compound  symmetry  case  functional  remark  result
tetragonal W3S2  I4/mmm  lattice parameters set to Nb3S2 values  r2SCAN meta-GGA  -  density of states within about 0.2 eV of the Fermi level 0.791 states/eV per atom
monoclinic FePTe4  C2/m  -  PBEsol+DMFT  -  largest lasting moment of a d shell in the paramagnet 0.718 μB; largest instantaneous moment of a d shell 1.805 μB; mass enhancement of the quasiparticles 1.594
infinite-layer SrNiO2  -  -  PET-OMat-S (machine-learned potential)  -  elastic constant C44 41.46 GPa; Poisson's ratio (Hill average) 0.240; longitudinal speed of sound in a polycrystal 5.676 km/s; transverse speed of sound in a polycrystal 3.320 km/s; elastic Debye temperature 459.6 K
Sc4TiMnPt6  P-3m1  -  PET-OMat-S (machine-learned potential)  -  volume 17 Å³ per atom
orthorhombic CTe2  Cmce  at a pressure of 6 GPa  r2SCAN+D3(BJ)  -  density of states within about 0.2 eV of the Fermi level 0.194 states/eV per atom
triclinic ordered BeSn0.5Ge0.5P0.5As1.5  P1  -  r2SCAN meta-GGA  -  hole mass (harmonic mean over directions) 0.219 m_e
rhombohedral TaV2CrN4  R3m  lattice parameters set to TaNb2CrN4 values  r2SCAN meta-GGA  -  calculated band gap 0.0 eV
cubic Rb3ReH6  Fm-3m  -  BLYP  -  density of states within about 0.2 eV of the Fermi level 0.687 states/eV per atom; spin polarisation near the Fermi level -100 %; largest spin moment on one atom 1.812 μB
rhombohedral ordered Cd0.25Hg0.75S0.75Te0.25  R3m  -  Stillinger-Weber (force field)  without LO-TO splitting  highest zone-center phonon 347 cm⁻¹
tetragonal MgPb4SSe4  I4/m  (001)-plane biaxial strain: +1%  SG4  -  hole mass (harmonic mean over directions) 0.184 m_e; energy relative to the unstrained cell 2.301 meV/atom; mean in-plane stress, positive in tension 1.403 GPa
orthorhombic ordered In0.25Al0.75P0.25As0.75  Pmm2  -  MACE-MPA-0+D3(BJ) (machine-learned potential)  -  volume 23 Å³ per atom
monoclinic Ru3OsTe4Se4  C2/m  -  DFT (PBEsol)  -  volume 21 Å³ per atom